Simulation summary

TaSi (I41md), on the lattice of TaAs by HSE06 → density of states within about 0.2 eV of the Fermi level 0.668 states/eV per atom, mean Fermi velocity 2.835 10⁵ m/s
FeB-type TiSi (Pnma), +1.6% biaxial strain in the (100) plane by PBEsol → density of states within about 0.2 eV of the Fermi level 0.308 states/eV per atom, energy relative to the unstrained cell 6.817 meV/atom, mean in-plane stress, positive in tension 4.568 GPa
Ca3AuAl3Ge2 (P-62m) by optB88-vdW → density of states within about 0.2 eV of the Fermi level 0.160 states/eV per atom
VNi₅ (No. 65) by HSE06 → density of states within about 0.2 eV of the Fermi level 0.565 states/eV per atom
CrB-type NbB (No. 63), +0.8% biaxial strain in the (001) plane by LDA → density of states within about 0.2 eV of the Fermi level 0.249 states/eV per atom, mean Fermi velocity 5.800 10⁵ m/s
Al₂PAs (No. 166), +2.4% biaxial strain in the (0001) plane by revTPSS → density of states within about 0.2 eV of the Fermi level 0.327 states/eV per atom, energy relative to the unstrained cell 8.561 meV/atom, mean in-plane stress, positive in tension 3.413 GPa
BaMgAu2In2 (P-3m1) by LDA → density of states within about 0.2 eV of the Fermi level 0.473 states/eV per atom
MgPd₃Au₂ (No. 164) by r²SCAN+rVV10 → density of states within about 0.2 eV of the Fermi level 0.212 states/eV per atom
In₄NAs₂Sb (No. 156) by PBEsol → density of states within about 0.2 eV of the Fermi level 0.143 states/eV per atom
BaRhAl₆ (No. 123) by BLYP → density of states within about 0.2 eV of the Fermi level 0.388 states/eV per atom
Sc₂TiN (No. 71), on the lattice of Sc2ZrN by HSE06 → density of states within about 0.2 eV of the Fermi level 0.500 states/eV per atom, mean Fermi velocity 3.571 10⁵ m/s
PdSnSe2 (R-3m) by HSE06 → density of states within about 0.2 eV of the Fermi level 0.489 states/eV per atom, mean Fermi velocity 8.024 10⁵ m/s
BiAlPAs (R3m) by r2SCAN → density of states within about 0.2 eV of the Fermi level 0.281 states/eV per atom
VMo (Cmmm) by r²SCAN-L → density of states within about 0.2 eV of the Fermi level 0.935 states/eV per atom, mean Fermi velocity 4.885 10⁵ m/s
W₂NbSb (No. 131), on the lattice of Ta2NbSb by HSE06 → density of states within about 0.2 eV of the Fermi level 0.480 states/eV per atom
Ir₂Mg₃ (No. 164) by r2SCAN → density of states within about 0.2 eV of the Fermi level 0.841 states/eV per atom